Calculated properties

According to GGA-PBEsol, Mn5Fe (Cmmm) (remark: doubtful: two programs disagree under PBEsol) has a net spin moment of 0.04 μ_B/atom.

According to GGA-PBEsol, Sc5P4S (I4/mmm) has a cell volume per atom of 17.9 Å3/atom.

At the MACE-MPA-0+D3(BJ) (machine-learned potential) level, Cs2BiSbO4 (C2) (remark: doubtful: it relaxed to a cell whose proportions differ from the given one's by over 8%) shows an E_form of -1.62 eV per atom.

At the GGA-PBEsol level, ScSb2 (P4/nmm) shows an E_form of -0.58 eV per atom.

According to PET-OMat-S (machine-learned potential), BaFeS2O8 (P-3m1) (+1.5% uniaxial strain along [0001]) has a cell volume per atom of 15.3 Å3/atom.

At the r²SCAN level, MnMo7 (P4/mmm) (-0.8% biaxial strain in the (100) plane) shows a mean density of states in a window of roughly ±0.2 eV centred on E_F of 0.653 states/eV per atom, a degree of spin polarisation around E_F of 23.13 % and a largest atomic spin magnetic moment of 2.898 μB.

According to r2SCAN-L, Cu5Zn4In (P4/mmm) (-1.6% uniaxial strain along [110]) has a mean density of states in a window of roughly ±0.2 eV centred on E_F of 0.226 states/eV per atom.

At the LDA level, InGa2BAs4 (P-4m2) (remark: doubtful: the gap is so narrow that the bands may be inverted) shows a hole effective mass m_h* harmonically averaged over directions of 0.056 mₑ.